{"compound": "Cs2NiBr5(100) slab", "space_group": "I4mm, No. 107", "system": "15.0 Å film", "method": "PBEsol", "max. atomic spin moment ms [Bohr magnetons]": 0.655}
{"compound": "Fr2NaFeCl6(110) slab", "space_group": "Fm-3m, No. 225", "system": "7.3 Å film", "method": "PBEsol", "remark": "doubtful: the result may have an error that comes from the set-up or the analysis", "max. atomic spin moment ms [Bohr magnetons]": 3.832}
{"compound": "VPdAu(110) slab", "space_group": "I4mm, No. 107", "system": "3.9 Å film", "method": "PBEsol+SOC", "remark": "doubtful", "max. atomic spin moment ms [Bohr magnetons]": 1.070}
{"compound": "Ca3CrN3", "space_group": "Cmcm, No. 63", "system": "neutral Ca vacancy defect (site 1 of 2), 28-atom cell", "method": "TASK", "remark": "doubtful: differences from other cells or methods may come from unequal k-meshes, smearings or other settings", "max. atomic spin moment ms [Bohr magnetons]": 0.991}